formula	symmetry	case	functional	calculated Eg [eV]	experiment
TiZrSeTe3	P3m1	on the lattice of TiMoSeTe3	HSE06	0.00	-
NiC₂N₂SeS	Cm	+3% uniaxial strain along [010], other dimensions held	TASK	1.24	-
InGaScAsS₃	Cm	-	GW (G0W0 from r²SCAN)	1.80	-
ordered CSi₀.₂₅Ge₀.₇₅	R3m	-	HISS	0.00	-
LiTaOsSn	F-43m	-	MS2	0.61	-
PbBrI	R-3m	+1% biaxial strain in the (0001) plane	revTPSS	2.29	-
Tl3TeI	C2/m	-	PBEsol0	1.30	-
Nb	Fddd	-	HSE06	0.00	Nb (phase not stated): band gap 0 eV (a metal, no gap)
NaMgBiO4	I-4	at 20 GPa	optB88-vdW	0.00	-
Mg₄TaNbN₆	C2	-	DD-r²SCANH	2.14	-
Si₂I	R-3m	-	r²SCAN+rVV10	0.66	-
Mg₂Al₂Te₄Se	P-3m1	+0.5% uniaxial strain along [1-100]	r²SCAN+rVV10	1.16	-
MgPbBr₄	P2/m	-	M06-2X	6.06	-
Pt₅Pb	Cmmm	on the lattice of Pt5Ga	GAM	0.00	-
Cs₂AgRhCl₆	Fm-3m	-	r²SCAN	0.99	-
LiLa₂AuO₂Te₂	P-4m2	+1.5% biaxial strain in the (001) plane	HISS	2.46	-
Sr₃SeO₆	R-3	-	PBEsol	2.84	-
TiNiGe	Pnma	-2% uniaxial strain along [010]	HSE06	0.00	-
AuPd	P-6m2	-	HSE12	0.00	-
CdAs₂	I4₁22	-2.25% uniaxial strain along [110]	DD-r²SCANH	0.88	unstrained CdAs2 (tetragonal, I4122): band gap 1.0 eV
CaIrAs	P-6m2	-	PBEsol	0.00	-
InAl₂GaP₃As	Amm2	-	DD-r²SCANH	2.29	-
In3GaSe3S	R3m	-	B3PW91	1.52	-
Ga2AlBSb4	P3m1	+2% biaxial strain in the (0001) plane	r²SCAN	0.00	-